GGA-PBE run on indium gallium aluminum nitride InGa2Al3N6 (Cm), P = 16 GPa finished: effective mass of electrons = 0.25 m₀
GGA-PBEsol run on magnesium cadmium zinc oxide Mg2CdZn3O6 (Cm) finished: effective mass of electrons = 0.20 m₀